{"formula": "hexagonal MoReSn2S8", "sg": "P-6m2", "xc": "r2SCAN+D3(BJ)", "unit-cell parameter a [Å]": 3.396, "c [Å]": 24.18}
{"formula": "cubic MnCo2Ge", "sg": "Fm-3m", "case": "Zn_Ge, 1 in every 8 substituted", "xc": "r²SCAN", "unit-cell parameter a [Å]": 5.679, "average nearest-neighbor distance at the 8-coordinate dopant site [Å]": 2.493, "volume change per atom [%]": -0.327}
{"formula": "rhombohedral Sb2Se2Te", "sg": "R-3m", "xc": "rVV10", "unit-cell parameter a [Å]": 4.219, "c [Å]": 29.48, "lab value": "a = 4.105 Å (tetradymite type)"}
{"formula": "anatase (titanium dioxide)", "xc": "HSE06", "unit-cell parameter a [Å]": 3.760, "c [Å]": 9.588, "crystallographic density D_x [g cm⁻³]": 3.913, "average distance from each atom to its closest neighbor [Å]": 1.926, "minimum atomic pair distance r_min [Å]": 1.926, "lab value": "a = 3.78, c = 9.52 Å (anatase), density 3.9 g/cm³ (anatase, theoretical density)"}
{"formula": "CdZn3S2Se2", "sg": "Amm2", "case": "As substituting for S (next to 2 Cd and 2 Zn), 25% As", "xc": "r²SCAN", "unit-cell parameter a [Å]": 4.001, "cell length b [Å]": 8.086, "c [Å]": 11.32, "average nearest-neighbor distance at the 4-coordinate dopant site [Å]": 2.468, "volume change per atom [%]": 1.520}
{"formula": "Cs3KS2", "sg": "P-4m2", "case": "Bi substituting for S, 1 in 8", "xc": "HSE06", "unit-cell parameter a [Å]": 5.751, "c [Å]": 8.162, "average nearest-neighbor distance at the 8-coordinate dopant site [Å]": 3.743, "volume change per atom [%]": 5.011}
{"formula": "tetragonal Pd7SnP2Te2", "sg": "I4/mmm", "case": "Sb_Te, 1 in every 4 substituted", "xc": "r²SCAN", "unit-cell parameter a [Å]": 3.932, "c [Å]": 28.81, "average nearest-neighbor distance at the 5-coordinate dopant site [Å]": 2.776, "volume change per atom [%]": 0.068}
{"formula": "TiCu2Al", "sg": "Fm-3m", "case": "Ni substituting for Al, 1 in 8", "xc": "r²SCAN", "unit-cell parameter a [Å]": 5.957, "average nearest-neighbor distance at the 8-coordinate dopant site [Å]": 2.571, "volume change per atom [%]": -1.164}